Simulation summary

r²SCAN+rVV10 run on a-HfO2 with a surface OH coverage of 6.7 per nm², reaction Ru(tmm)(CO)3 → Ru(tmm)(CO)2* + CO (Ru(tmm)(CO)3 = tricarbonyl(trimethylenemethane)ruthenium) at a full inhibitor layer of acetylacetone (enol) (bound by Hacac + OH* → C5H7O2* + H2O; 3.3 per nm²), less one molecule per cell,, 1.19 nm² cell (remark: not checked against measurements; from a constrained structure, not a true saddle; one patch of a glass that a learned potential made) finished: TS energy relative to separated reactants = 1.73 eV, activation energy from the adsorbed state = 2.25 eV, increase in TS energy caused by the inhibitor, relative to the uninhibited surface, each at its best site = 1.02 eV
optB88-vdW//r²SCAN+rVV10 run on bare W(110) slab, reaction Mo(PhEt)2 → C16H19Mo* + H* (by C-H scission; Mo(PhEt)2 = bis(ethylbenzene)molybdenum) at a full inhibitor layer of acetylacetone (enol) (bound by Hacac → C5H7O2* + ½ H2; 2.7 per nm²), less one molecule per cell,, 1.48 nm² cell (remark: not checked against measurements) finished: TS energy relative to separated reactants = -0.74 eV, activation energy from the adsorbed state = 0.07 eV, increase in TS energy caused by the inhibitor, relative to the uninhibited surface, each at its best site = 2.15 eV, reaction energy from the separated reactants to the adsorbed products = -1.81 eV
r²SCAN+rVV10 run on bare Mo(110) slab, reaction Mo(C6H6)2 → C12H11Mo* + H* (by C-H scission) at a full inhibitor layer of butanethiol (bound by BuSH → C4H9S* + ½ H2; 5.9 per nm²), 1.54 nm² cell (remark: not checked against measurements; a structure isn't fully relaxed; from a constrained structure, not a true saddle; the inhibitors move aside, over an unknown barrier) finished: TS energy relative to separated reactants = 6.38 eV, increase in TS energy caused by the inhibitor, relative to the uninhibited surface, each at its best site = 9.74 eV
rev-vdW-DF2//r²SCAN+rVV10 run on bare Cu(111) slab, reaction [C4H9S]* + HfCpCl3 → Cl* + [C4H9S]Hf(C5H5)Cl2 (HfCpCl3 = trichloro(cyclopentadienyl)hafnium) at a full inhibitor layer of butanethiol (bound by BuSH → C4H9S* + ½ H2; 6.1 per nm²), less one molecule per cell,, 1.48 nm² cell (remark: not checked against measurements; from a constrained structure, not a true saddle; the top may be a constrained point on the way into the layer) finished: TS energy relative to separated reactants = 1.60 eV, activation energy from the adsorbed state = 2.10 eV